Calculated properties

low-density a-InGaZnO$_{4}$ model with ρ = 4.75 g·cm⁻³, Ga atom (bonded to 4 O; 3.43 Å from the defect) at an O vacancy holding two H (charge +2; as one H on metal and a hydroxyl; the missing O was bonded to 2 In, 1 Ga and 1 Zn; nearest metals Ga at 1.9 Å, In at 2.2 Å, In at 2.6 Å, Zn at 2.6 Å and Zn at 3.5 Å) | DFT-r2SCAN (remark: such values missed their lab check; a learned potential made the glass) | quadrupole coupling C_Q of ⁷¹Ga 21.4 MHz | field-gradient asymmetry η 0.72
amorphous 2:1:1 indium-gallium-zinc oxide, Ga atom (neighbours O at 1.82, 1.88 and 1.88 Å; H at 1.64 Å; nearest metal Zn at 3.06 Å; 1.64 Å from the defect) at an O vacancy holding one H (charge +1; as H on metal; the missing O was bonded to 1 In, 1 Ga and 1 Zn; nearest metals Ga at 1.7 Å, Zn at 2.1 Å, In at 2.1 Å, In at 3.6 Å and In at 3.8 Å) | HSE06 on r2SCAN geometries (remark: such values missed their lab check; a learned potential made the glass) | quadrupole coupling C_Q of ⁷¹Ga -12.7 MHz | field-gradient asymmetry η 0.41
amorphous 1:2:1 indium-gallium-zinc oxide, Ga atom (bonded to 4 O; to 5 O without the defect; 3.68 Å from the defect) at interstitial H (charge -1; as a hydroxyl; nearest metals Ga at 2.3 Å, Zn at 2.3 Å, In at 2.6 Å, Ga at 2.8 Å and Ga at 3.0 Å) | LAK on r2SCAN geometries (remark: such values missed their lab check; a learned potential made the glass; it may ionize in a larger cell; metals trap two of the electrons, and in HSE06 such forms are almost never as stable as charge +1) | quadrupole coupling C_Q of ⁷¹Ga 15.8 MHz
Ga$_{2}$O$_{3}$ (amorphous), Ga atom (bonded to 5 O; 3.24 Å from the defect) at an O vacancy holding one H (charge -1; as H on metal; the missing O was bonded to 4 Ga; nearest metals Ga at 1.2 Å, Ga at 1.5 Å, Ga at 3.2 Å, Ga at 3.4 Å and Ga at 3.4 Å) | LAK on r2SCAN geometries (remark: such values missed their lab check; a learned potential made the glass; metals trap two of the electrons, and in HSE06 such forms are almost never as stable as charge +1) | quadrupole coupling C_Q of ⁷¹Ga 18.9 MHz
amorphous 2:2:1 indium-gallium-zinc oxide, Ga atom (bonded to 4 O; 2.45 Å from the defect) at interstitial H (charge -1; as H on metal; nearest metals In at 1.7 Å, Ga at 2.5 Å, Ga at 2.6 Å, Ga at 3.3 Å and Ga at 3.3 Å) | LAK on r2SCAN geometries (remark: such values missed their lab check; a learned potential made the glass; the structure isn't a minimum in HSE06; usually not the lowest form at this charge) | quadrupole coupling C_Q of ⁷¹Ga -25.2 MHz